Calculated properties

crystal  symmetry  case  method  remark  result
CdHg2Zn3S6  Cm  -  DFT-PBEsol  -  hole effective mass (harmonic mean over directions) 0.273 m₀
Li2PBiO6  R3  -  DFT-PBEsol  doubtful  hole effective mass (harmonic mean over directions) 3.283 m₀
lithium aluminum tetrafluoride  Cmmm  -  DFT-PBEsol  -  hole effective mass (harmonic mean over directions) 3.204 m₀
LiAg3O2  Ibam  +2% biaxial strain in the (001) plane  DFT-PBE  -  hole effective mass (harmonic mean over directions) 0.609 m₀; elastic strain energy 3.845 meV atom⁻¹; average of the two in-plane principal stresses (tension taken as positive) 2.255 GPa